SiO2 [P3121] (α-quartz structure, in biaxial tension in (10-10), equal strains in the plane, free along its normal) was studied in DFT-r2SCAN (remark: past the peak, where the crystal may have given way), where its change in volume when biaxially strained by 23% equals 35.6 %.

Within DFT-r2SCAN, monoclinic hafnium oxide [P21/c, no. 14] (shear along [00-1] on (110) with the remaining stresses relaxed, baddeleyite cell with a < b < c and β = 100°) is found to have a shear-induced dilatation at 1.4% shear strain of 0.1 %, a shear-induced dilatation at 3.5% shear strain of 0.3 %, a shear-induced dilatation at 7% shear strain of 0.6 %, a shear-induced dilatation at 8.8% shear strain of 0.8 %, a shear-induced dilatation at 10.5% shear strain of 1.2 % and a shear-induced dilatation at 11.3% shear strain of 1.4 %.

Mo [Im-3m] (in biaxial tension in (111), equal strains in the plane, free along its normal) was studied in DFT-r2SCAN, where its change in volume when biaxially strained by 0.8% equals 0.8 %, its change in volume when biaxially strained by 2% equals 2.2 % and its change in volume when biaxially strained by 4% equals 4.6 %.

Within DFT-r2SCAN, Ta [Im-3m] (in shear on (001) along [100], other stresses relaxed) is found to have a shear-induced dilatation at 1.4% shear strain of 0.0 %, a shear-induced dilatation at 3.5% shear strain of 0.0 %, a shear-induced dilatation at 7% shear strain of 0.1 %, a shear-induced dilatation at 10.5% shear strain of 0.3 %, a shear-induced dilatation at 14% shear strain of 0.6 % and a shear-induced dilatation at 17.5% shear strain of 1.0 %.

Within DFT-r2SCAN, cubic silicon [Fd-3m, no. 227] (compression ∥ [100], all other σij = 0) is found to have a relative volume change at 0.8% compressive strain of -0.4 %, a relative volume change at 2% compressive strain of -0.9 %, a relative volume change at 4% compressive strain of -1.8 %, a relative volume change at 6% compressive strain of -2.6 %, a relative volume change at 8% compressive strain of -3.4 % and a relative volume change at 10% compressive strain of -4.1 %.

Within DFT-r2SCAN, cubic cobalt disilicide [Fm-3m, no. 225] (C1 (fluorite) structure, hydrostatic pressure held at 8 GPa, pulled along [100] with the remaining stresses relaxed to that hydrostatic state, stress and strain zeroed after pressurization) (remark: run without spin, though a magnetic state lies lower at the highest stress; past the first instability in r2SCAN) is found to have a volume change at 60% tensile strain of 26.9 %, a volume change at 62.5% tensile strain of 28.4 %, a volume change at 65% tensile strain of 30.1 %, a volume change at 67.5% tensile strain of 31.6 % and a volume change at 70% tensile strain of 33.3 %.

C [Fd-3m] (under a constant hydrostatic pressure of 4 GPa, in shear on (111) along [11-2], other stresses relaxed, stress and strain counted from the hydrostatic state) was studied in DFT-r2SCAN, where its shear-induced dilatation at 21% shear strain equals 1.0 %, its shear-induced dilatation at 24.5% shear strain equals 1.3 %, its shear-induced dilatation at 28% shear strain equals 1.5 %, its shear-induced dilatation at 31.5% shear strain equals 2.0 % and its shear-induced dilatation at 33.2% shear strain equals 2.3 %.

Within DFT-r2SCAN, hexagonal silicon nitride [P63/m, no. 176] (β-Si3N4-type phase, tensile loading in the [0001] direction, all other stresses zero) is found to have a volume change at 26.9% tensile strain of 8.7 %.

Within DFT-r2SCAN, cubic iridium [Fm-3m, no. 225] (stretched equally in all directions within (111), thickness unconstrained) is found to have a change in volume when biaxially strained by 0.8% of 1.2 %, a change in volume when biaxially strained by 2% of 3.0 %, a change in volume when biaxially strained by 4% of 6.0 % and a change in volume when biaxially strained by 6% of 9.0 %.

tetragonal molybdenum disilicide [I4/mmm, no. 139] (C11b-type, sheared along [1-11] on the (110) plane, remaining stresses relaxed to zero) was studied in DFT-r2SCAN, where its shear-induced dilatation at 1.4% shear strain equals 0.0 %, its shear-induced dilatation at 3.5% shear strain equals 0.1 %, its shear-induced dilatation at 7% shear strain equals 0.3 %, its shear-induced dilatation at 10.5% shear strain equals 0.7 %, its shear-induced dilatation at 14% shear strain equals 1.2 % and its shear-induced dilatation at 17.5% shear strain equals 1.8 %.

A periodically ordered alloy containing 1 Mn_Al per 8 Al lattice sites in aluminum nitride [P63mc, no. 186] (wurtzite, charge-neutral Al7MnN8 supercell, space group P3m1, uniaxial tension along [0001], other stress components relaxed) was studied in DFT-r2SCAN, where its volume change at 15% tensile strain equals 10.3 %, its volume change at 16.2% tensile strain equals 11.5 %, its volume change at 16.7% tensile strain equals 12.0 % and its volume change at 17.5% tensile strain equals 12.9 %.

hexagonal gallium nitride [P63mc, no. 186] (WZ, [2-1-10] compression, other σij = 0) was studied in DFT-r2SCAN (remark: past the first instability in r2SCAN), where its relative volume change at 26.8% compressive strain equals -17.2 % and its relative volume change at 27.4% compressive strain equals -17.0 %.

WSi2 [I4/mmm] (C11b structure, in hydrostatic tension) was studied in DFT-r2SCAN (remark: past the first instability in r2SCAN), where its change in volume at 10% average linear strain equals 33.1 %, its change in volume at 12% average linear strain equals 40.5 % and its change in volume at 14% average linear strain equals 48.1 %.

Within DFT-r2SCAN, hexagonal tantalum nitride [P-6m2, no. 187] (WC-type structure, in hydrostatic tension) is found to have a change in volume at 0.8% average linear strain of 2.4 %, a change in volume at 2% average linear strain of 6.1 %, a change in volume at 4% average linear strain of 12.5 %, a change in volume at 6% average linear strain of 19.1 %, a change in volume at 8% average linear strain of 26.0 % and a change in volume at 10% average linear strain of 33.1 %.

cubic germanium [Fd-3m, no. 227] (stretched equally in all directions within (100), thickness unconstrained) was studied in DFT-r2SCAN, where its change in volume when biaxially strained by 12% equals 13.2 %, its change in volume when biaxially strained by 14% equals 13.9 %, its change in volume when biaxially strained by 16% equals 13.7 %, its change in volume when biaxially strained by 17.3% equals 13.3 %, its change in volume when biaxially strained by 18% equals 12.9 % and its change in volume when biaxially strained by 19% equals 11.0 %.

cubic ruthenium aluminide [Pm-3m, no. 221] (tensile axis ∥ [100], all other σij = 0) was studied in DFT-r2SCAN, where its volume change at 15% tensile strain equals 6.0 %, its volume change at 16.4% tensile strain equals 6.5 %, its volume change at 17.5% tensile strain equals 6.6 %, its volume change at 18.1% tensile strain equals 6.7 %, its volume change at 18.8% tensile strain equals 6.6 % and its volume change at 20% tensile strain equals 6.6 %.